## silver indium gallium selenide (Ag3InGa2Se6) (I-4)
G0W0@r²SCAN results
Nv*K* (holes, G_0W_0): 1.0
G₀W₀ quasiparticle hole mass in the direction of smallest mass: 0.39 mₑ
G0W0 hole effective mass along the heaviest direction: 0.79 mₑ
assured hole complexity factor (G0W0): 1.0
assured valence-band density of states effective mass in the G0W0 approximation: 0.60 mₑ

## monoclinic bismuth scandium oxide
G0W0@r²SCAN results
Nv*K* (holes, G_0W_0): 1.7
G₀W₀ quasiparticle hole mass in the direction of smallest mass: 2.63 mₑ
G0W0 hole effective mass along the heaviest direction: 4.99 mₑ
assured hole complexity factor (G0W0): 1.7
assured valence-band density of states effective mass in the G0W0 approximation: 4.22 mₑ

## langasite-type strontium tantalum gallium silicate
G0W0@r²SCAN results
Nv*K* (holes, G_0W_0): 4.5
G₀W₀ quasiparticle hole mass in the direction of smallest mass: 1.01 mₑ
G0W0 hole effective mass along the heaviest direction: 22.71 mₑ
assured hole complexity factor (G0W0): 4.2
assured valence-band density of states effective mass in the G0W0 approximation: 5.84 mₑ

## Mg2Ge3O8 (P4332)
G0W0@r²SCAN results
Nv*K* (holes, G_0W_0): 0.8
G₀W₀ quasiparticle hole mass in the direction of smallest mass: 17.34 mₑ
G0W0 hole effective mass along the heaviest direction: 17.34 mₑ
assured hole complexity factor (G0W0): 0.8
assured valence-band density of states effective mass in the G0W0 approximation: 12.54 mₑ

## CdSbSe2Cl (C2/m)
G0W0@r²SCAN results
Nv*K* (holes, G_0W_0): 3.6
G₀W₀ quasiparticle hole mass in the direction of smallest mass: 0.50 mₑ
G0W0 hole effective mass along the heaviest direction: 6.54 mₑ
assured hole complexity factor (G0W0): 2.1
assured valence-band density of states effective mass in the G0W0 approximation: 1.48 mₑ

## magnesium telluride (F-43m)
G0W0@r²SCAN results
Nv*K* (holes, G_0W_0): 2.2
G₀W₀ quasiparticle hole mass in the direction of smallest mass: 0.96 mₑ
G0W0 hole effective mass along the heaviest direction: 0.96 mₑ
assured hole complexity factor (G0W0): 2.2
assured valence-band density of states effective mass in the G0W0 approximation: 1.61 mₑ

## ZnAl2GeN4 (I-42m)
G0W0@r²SCAN results
Nv*K* (holes, G_0W_0): 6.4
G₀W₀ quasiparticle hole mass in the direction of smallest mass: 0.99 mₑ
G0W0 hole effective mass along the heaviest direction: 1.59 mₑ
assured hole complexity factor (G0W0): 4.9
assured valence-band density of states effective mass in the G0W0 approximation: 3.20 mₑ

## KCaBi intermetallic (P4/nmm)
G0W0@r²SCAN results
Nv*K* (holes, G_0W_0): 2.8
G₀W₀ quasiparticle hole mass in the direction of smallest mass: 1.69 mₑ
G0W0 hole effective mass along the heaviest direction: 6.01 mₑ
assured hole complexity factor (G0W0): 1.5
assured valence-band density of states effective mass in the G0W0 approximation: 2.19 mₑ

## Ba2Ca2Sb2S (I4/mmm)
G0W0@r²SCAN results
Nv*K* (holes, G_0W_0): 2.2
G₀W₀ quasiparticle hole mass in the direction of smallest mass: 0.26 mₑ
G0W0 hole effective mass along the heaviest direction: 1.47 mₑ
assured hole complexity factor (G0W0): 2.1
assured valence-band density of states effective mass in the G0W0 approximation: 0.55 mₑ

## scandium indium telluride (ScInTe3) (Cmc21)
G0W0@r²SCAN results
Nv*K* (holes, G_0W_0): 1.2
G₀W₀ quasiparticle hole mass in the direction of smallest mass: 0.27 mₑ
G0W0 hole effective mass along the heaviest direction: 1.97 mₑ
assured hole complexity factor (G0W0): 1.2
assured valence-band density of states effective mass in the G0W0 approximation: 0.56 mₑ

## gallium aluminum nitride (GaAl3N4) (Pmn21)
G0W0@r²SCAN results
Nv*K* (holes, G_0W_0): 2.3
G₀W₀ quasiparticle hole mass in the direction of smallest mass: 0.45 mₑ
G0W0 hole effective mass along the heaviest direction: 3.57 mₑ
assured hole complexity factor (G0W0): 2.3
assured valence-band density of states effective mass in the G0W0 approximation: 1.87 mₑ

## sodium gallium phosphide (NaGaP) (C2/m)
G0W0@r²SCAN results
Nv*K* (holes, G_0W_0): 2.9
G₀W₀ quasiparticle hole mass in the direction of smallest mass: 0.30 mₑ
G0W0 hole effective mass along the heaviest direction: 1.66 mₑ
assured hole complexity factor (G0W0): 2.9
assured valence-band density of states effective mass in the G0W0 approximation: 1.31 mₑ

## Na2MgSiO4 (Pc)
G0W0@r²SCAN results
Nv*K* (holes, G_0W_0): 1.1
G₀W₀ quasiparticle hole mass in the direction of smallest mass: 3.04 mₑ
G0W0 hole effective mass along the heaviest direction: 10.05 mₑ
assured hole complexity factor (G0W0): 1.1
assured valence-band density of states effective mass in the G0W0 approximation: 4.40 mₑ